DFT results

At the r²SCAN level, Hf2Pd3CuAl2 in P3m1 shows a mean Bader charge (Hf) of 1.79 e, a mean Bader charge (Pd) of -1.90 e, a mean Bader charge (Cu) of -1.04 e and a mean Bader charge (Al) of 1.58 e.